Calculated properties

Ba2InNbO6 in Fm-3m, No. 225 by HSE06 → calculated energy band gap 5.20 eV
SrTe2 in I4/mcm, No. 140 by HSE06 → calculated energy band gap 0.81 eV